Simulation summary

r2SCAN+rVV10 run on Si(001)-(2×1) surface terminated with hydrogen except at the reaction site, gain peak (mostly the Si-H stretch of SiH2 bonded to C and Cl) in the infrared difference spectrum (after less before, reacting groups only, field normal to the surface, 20 cm-1 line width) of the step SiH2Cl2(g) → SiH2Cl* + Cl* (at the two atoms of one dimer (bare Si and bare C)), 2.4 nm² supercell (remark: the product may have lower forms) finished: harmonic wavenumber = 2178 cm-1
r2SCAN run on quartz (silicon dioxide) (P3221), interstitial boron atom (B_i), charge +3, C2 symmetry, local vibrational mode: the 4th highest of 4, in a phonon gap (remark: its lab check passed, but had no case like this; may lie within the host's longitudinal optical band) finished: harmonic wavenumber = 893 cm-1, harmonic wavenumber (¹⁰B in place of ¹¹B at the defect's B) = 912 cm-1